DFT results

Compound  Theory  Remark  Result
RuH2* + H* -> RuH* + H2* on Ru (0001)  harmonic transition-state theory on rev-vdW-DF2  this method missed its lab check on barriers  common logarithm of the rate constant of the forward reaction in s⁻¹ per site, at 200 °C and unit coverages 3.7; common logarithm of the rate constant of the forward reaction in s⁻¹ per site, at 300 °C and unit coverages 5.6; common logarithm of the rate constant of the forward reaction in s⁻¹ per site, at 400 °C and unit coverages 7.0; 300 °C reverse rate constant per site at unit coverages, log10(k/s⁻¹) 10.2
dissociation of adsorbed CH3C(CH2)(CH3)N into adsorbed CH3C(CH2)CH3 and N on Mo(110)  harmonic transition-state theory on rev-vdW-DF2  this method missed its lab check on barriers  decadic logarithm of the forward rate coefficient in s⁻¹ at 200 °C 6.8; decadic logarithm of the forward rate coefficient in s⁻¹ at 300 °C 8.0; decadic logarithm of the forward rate coefficient in s⁻¹ at 400 °C 8.8; 300 °C reverse rate constant per site at unit coverages, log10(k/s⁻¹) 3.5